DFT results

Task: estimate the PBEsol result for a V_Mg⁰ center in rhombohedral MgSc (space group R-3m) (supercell of 32 atoms, under scandium-rich conditions).
Answer: formation energy 1.70 eV

Q: What does HSE06 give for a (010) slab of monoclinic ZrTiS4 (space group P2_1/m) (3.7 Å thick film)?
A: The EA is 4.60 eV.

Q: What does PBEsol give for a (100) slab of tetragonal strontium titanate (space group I4/mcm) (5.5 Å thick film)?
A: The mean nearest-neighbour (NN) spacing is 1.954 Å, the slab thickness between the outermost nuclei is 4.646 Å and the shortest interatomic distance is 1.766 Å.

Task: estimate the LDA result for trigonal SnSi2CGe2 (space group P3m1).
Answer: lattice constant a 3.768 Å and c-axis lattice parameter 9.262 Å